First-principles data

We ran r2SCAN+D3(BJ) on WMoS2Se2 (space group Cm) and found that its me* is 0.57 m₀. When TiSiO4 (space group F-43m) is calculated with r2SCAN meta-GGA (remark: doubtful), the me* is 3.78 m₀. We ran r2SCAN+D3(BJ) on a sheet of Hf2ZrS4Se2 (space group C2/m) (1 layer) (remark: doubtful) and found that its me* is 0.46 m₀. When Sr2Ca2SnGe (space group Pmn21) is calculated with RPBE+D3, the me* is 0.21 m₀. We ran PBE+D3(BJ) on Al4PSbAs2 (space group Pm) (remark: doubtful) and found that its me* is 0.28 m₀. When a sheet of Sn2Ge2Se3S5 is calculated with DFT (PBEsol), the me* is 0.37 m₀. We ran GFN1-xTB (tight binding) on Cu6Br2FI3 (space group P31m) and found that its me* is 0.33 m₀. When In4Ga4AsP7 (space group Pm) is calculated with DFT-LDA, the me* is 0.06 m₀. When Al6Ga2P7N (space group Cm) is calculated with DFT (PBEsol), the me* is 0.18 m₀. We ran rev-vdW-DF2 on Y3TlZnAsP3 (space group R3m) and found that its me* is 0.72 m₀. We ran optB86b-vdW on ZrSnHf2Si4O16 (space group Immm) and found that its me* is 0.64 m₀. When Al4InP3Sb2 (space group Cm) is calculated with r2SCAN meta-GGA, the me* is 0.37 m₀.